PbSnMg2S2Se2 (space group Cm), +2% strain applied along the [001] axis; r2SCAN+rVV10+SOC; E_strained − E_unstrained: 1.629 meV atom⁻¹; tension-positive uniaxial stress: 1.136 GPa
Ga2AlN3 (space group I-4m2), +0.8% uniaxial strain along [110]; r2SCAN; E_strained − E_unstrained: 0.381 meV atom⁻¹; tension-positive uniaxial stress: 1.483 GPa
ZnSrO2 (space group R-3m), (10-10) plane strained biaxially by +2%; r2SCAN; E_strained − E_unstrained: 6.451 meV atom⁻¹; direction-averaged in-plane stress σip (positive for tension): 2.737 GPa
BaS2 (space group Immm), (010) plane strained biaxially by +1.2%; GAM; E_strained − E_unstrained: 1.351 meV atom⁻¹; direction-averaged in-plane stress σip (positive for tension): 0.603 GPa
6H-SiC, (0001) plane strained biaxially by +2.4%; MEAM (force field); E_strained − E_unstrained: 20.84 meV atom⁻¹; direction-averaged in-plane stress σip (positive for tension): 12.96 GPa
BiLaNa2TeS3 (space group Pm), +0.5% strain applied along the [001] axis; r2SCAN+rVV10+SOC; E_strained − E_unstrained: 0.116 meV atom⁻¹; tension-positive uniaxial stress: 0.279 GPa
ordered Mg0.2Zn0.8S0.6Se0.4 (space group R3m), +1.2% strain applied along the [1-100] axis; PBEsol+D3(BJ); E_strained − E_unstrained: 1.120 meV atom⁻¹; tension-positive uniaxial stress: 0.910 GPa
ThCaRb2O4 (space group P2/m), (010) plane strained biaxially by +2.4%; r2SCAN; E_strained − E_unstrained: 9.002 meV atom⁻¹; direction-averaged in-plane stress σip (positive for tension): 3.138 GPa
Bi4Sb2S3 (space group P-3m1), +2.25% biaxial strain in the (0001) plane; LDA; E_strained − E_unstrained: 7.705 meV atom⁻¹; direction-averaged in-plane stress σip (positive for tension): 2.079 GPa
ordered Sc0.25Ga0.25Al0.5N (space group Cmmm), (100) plane strained biaxially by -1%; PBEsol; E_strained − E_unstrained: 3.418 meV atom⁻¹; direction-averaged in-plane stress σip (positive for tension): -5.715 GPa
AuCuLu10 (space group I4/mmm), +1.2% strain applied along the [001] axis; PET-OMAD-S (machine-learned potential); E_strained − E_unstrained: 0.436 meV atom⁻¹; tension-positive uniaxial stress: 0.482 GPa
ordered Cd0.25Zn0.75Se (space group R3m), under biaxial strain of +2.4% in the (11-20) plane, other dimensions fixed; PBEsol; E_strained − E_unstrained: 11.53 meV atom⁻¹; direction-averaged in-plane stress σip (positive for tension): 3.083 GPa